When matlockite-type BaClF in P4/nmm is calculated with TDDFT on the F centre (PBE0, in an embedded cluster), the average TD-DFT excitation energy of the F-center absorption band is 2.77 eV, the TDDFT transition energy of the lowest F-center sub-band is 2.59 eV and the splitting of the F-center band components at the TD-DFT level is 0.55 eV.
We ran TDDFT on the F centre (PBE0, in an embedded cluster) on NaLiS in P4/nmm and found that its average TD-DFT excitation energy of the F-center absorption band is 2.93 eV, its TDDFT transition energy of the lowest F-center sub-band is 2.69 eV and its splitting of the F-center band components at the TD-DFT level is 0.35 eV.